Computed values

ordered Ge$_{2.5}$Si$_{1.5}$C(010) slab (Imm2), 5.4 Å film | PBEsol | electronic density of states near the Fermi level (within about 0.2 eV) 0.260 states/eV per atom